(NO<sub>2</sub>)PtF<sub>6</sub> in No. 65; optB86b-vdW; volume: 13.1 A^3/atom
Ga4AsP3 in P-43m; r²SCAN; volume: 20.9 A^3/atom